Compound; Space group; Theory; Remark; Enthalpy of mixing ΔH_mix from the I4/mmm end members Ti2V2Cu and Ti2V2Cr [meV/atom]
Ti6V6Cr2Cu; Fmmm; r2SCAN; doubtful: the cell and its end members may not have kept one structure; -36.38